DFT results

the reaction AlH(CH3)2* → Al(CH3)2* + H* on Al-terminated Al3Ta(110) precovered with 5.7 I per nm² (1.4 nm² cell) was studied in optB88-vdW//rev-vdW-DF2 (remark: the same calculation in rev-vdW-DF2 missed its lab check on clean surfaces' barriers; an adsorbed state may be short-lived), where its activation barrier from the adsorbed reactant equals 0.44 eV and its reverse activation barrier from the separately adsorbed products equals 0.87 eV.

Within r2SCAN, a Zn atom (bonded to 4 O; 2.34 Å from the defect) at interstitial H (charge -1; as a hydroxyl; nearest metals Zn at 2.3 Å, Zn at 2.4 Å, Zn at 2.4 Å, Zn at 2.7 Å and Ga at 2.9 Å) in non-crystalline Ga-Zn oxide of metal composition Ga:Zn = 1:2 (remark: such values missed their lab check; a learned potential made the glass; it may ionize in a larger cell; metals trap two of the electrons, and in HSE06 such forms are almost never as stable as charge +1; includes a lasting rearrangement of the glass) is found to have a quadrupole coupling C_Q of ⁶⁷Zn of 19.2 MHz and a field-gradient asymmetry η of 0.57.

A Ga atom (bonded to 5 O; 3.79 Å from the defect) at an O vacancy holding one H (charge -1; as H on metal; the missing O was bonded to 3 Ga; nearest metals Ga at 1.9 Å, Ga at 2.1 Å, Ga at 2.2 Å, Ga at 3.2 Å and Ga at 3.3 Å) in amorphous In-Ga oxide (In:Ga = 1:5) was studied in r2SCAN (remark: not checked against measurements; a learned potential made the glass; metals trap two of the electrons, and in HSE06 such forms are almost never as stable as charge +1; without the cell's charged background, about 0.2 eV higher per unit of positive charge; with the core hole its sign may differ), where its initial-state Ga 1s binding-energy shift (relative to its element's mean in the defect-free film) equals -0.35 eV and its initial-state Ga 1s binding-energy shift (relative to the same atom without the defect) equals -0.28 eV.

gas-phase abstraction from SiBr4 by SiH3 to form SiBr3 and SiH3Br was studied in transition-state theory with Eckart tunneling on ωB97M-V//ωB97X-D3(BJ), where its log10 of the reaction probability per collision (300 °C, high-pressure limit) equals -6.7.

One He atom in glassy SiO_x at x = 1.5 (Si44O66 structural model) (at one cell's bottleneck, in a ring of 7 Si and 7 O atoms, centred 2.3 Å from the nearest atom of the undisturbed glass, closest contact He to O 2.42 Å) was studied in r2SCAN+rVV10 (remark: not checked against measurements; the glass is a bond-switching model), where its barrier to permeation (highest point of the easiest path through the glass, relative to the free gas) equals 0.17 eV, its barrier to diffusion (highest point of the easiest path through the glass, relative to the lowest site) equals 0.22 eV and its zero-point correction to the barrier to permeation equals 0.04 eV.

Zr at the Ru position in ruthenium aluminide (RuAl) (space group Pm-3m) was studied in optB86b-vdW on r2SCAN geometries (remark: not checked against measurements), where its solution energy (against bulk Zr and bulk Ru) equals 0.40 eV.

The band of the Si-O stretch of OH bonded to Hf and Si (one mode per cell) at the reacting site after the step Hf-O-H* + Ti(OMe)4 → Hf-O-Ti(OMe)3* + MeOH (earlier: HfCl4 binds at O-H and loses Cl as HCl, then H2O replaces the grafted group's Cl with OH, releasing HCl (three times)) on α-cristobalite SiO2(101) with 4.9 single silanols per nm² (1.6 nm² cell) was studied in r2SCAN+rVV10 (remark: not checked against measurements; the product may have lower forms), where its infrared intensity (per cell, field normal to the surface) equals 47 km/mol.

an As vacancy in the interfacial region of pseudomorphic Al0.25Ga0.75As on GaAs(001) (Al0.25Ga0.75As side of interface 1, d = 5.0 Å, NN = 1 Al + 3 Ga) was studied in r2SCAN (remark: one site in one model; one charge is only metastable; includes a wider rearrangement of the stack; not converged with the cell's size; the same calculation in HSE06 missed its lab check), where its transition level above valence band of GaAs (-1/-2) equals 0.87 eV.